{"compound": "Na2CoGeO4", "space_group": "P-3m1", "method": "PET-OMat-S (machine-learned potential)", "remark": "without LO-TO splitting", "highest zone-center phonon frequency [cm-1]": 575}
{"compound": "ordered Sn0.25Si0.25Ge0.5", "space_group": "P3m1, trigonal", "system": "+2.4% uniaxial strain along [11-20]", "method": "GFN1-xTB (tight binding)", "remark": "without LO-TO splitting", "highest zone-center phonon frequency [cm-1]": 375}